With HSE06, we obtain for the point defect Mn_Sb (site 4 of 4) in Sb4Te3 (space group C2/m) (1 of 24 replaced) (remark: doubtful: it includes the strain energy of another functional's geometry) a substitutional energy of -1.16 eV.
Calculations on Hg substituting for Al in Al2O3 (space group Pbcn) (1 in 16) with r²SCAN+D3(BJ) (remark: doubtful: the cell isn't fully relaxed) yield a total spin magnetic moment of the cell of 1 μ_B and a largest single-site spin moment (m_max) of 0.233 μ_B.
With PBEsol, we obtain for a Cs2KRhCl6(110) slab (space group Fm-3m) (7.4 Å thick layer) a theoretical lowest direct bandgap of 1.670 eV.
With PBEsol, we obtain for the point defect Au_Zn (site 2 of 5) in Ca2NiZn7 (space group C222) (1 of 21 replaced) (remark: doubtful) a substitutional energy of -0.50 eV.
Calculations on a CrTi2ZrN4(11-20) slab (space group R3m) (4.6 Å thick layer) with BLYP yield a magnetic moment of 0.07 μB/atom.
With PBEsol, we obtain for CuAgGeS3 (space group P1) a Cu2GeS3–Ag2GeS3 mixing energy (Imm2 endmembers as reference) of -0.640 meV per atom.
Calculations on an Ir2CoZn(110) slab (space group P4mm) (5.7 Å thick layer) with HSEsol yield a theoretical bandgap energy of 0.00 eV.
With MACE-MPA-0 (machine-learned potential), we obtain for the point defect Zr_Hf in CuBiHfS4 (space group Imma) (1 of 4 replaced) a substitutional energy of 0.11 eV.
With PBEsol, we obtain for an ordered Cs0.5Rb0.5InO(010) slab (space group Cm) (3.6 Å thick layer) (remark: doubtful: the cells may differ in a second way, such as a distortion that only some of them made, so their differences needn't come from the stated change) an ionization potential (IP) of 3.14 eV.
With PBEsol, we obtain for the neutral point defect C_i in Zr8CO3 (space group C2/m) (36-atom simulation cell) a N(E) within ~0.4 eV of E_F of 0.568 states/eV per atom.
Calculations on La6InSn2 (space group P-62m) with HSE06 (remark: doubtful: it includes the strain energy of another functional's geometry) yield a formation enthalpy of -0.63 eV/atom.
Calculations on Pb5MgTeSe3S2 (space group I4mm) with r2SCAN (remark: doubtful: the cell and its end members may not have kept one structure) yield a Pb5MgSe3S3–Pb5MgTe3Se3 mixing energy (P4/mmm endmembers as reference) of 10.55 meV per atom.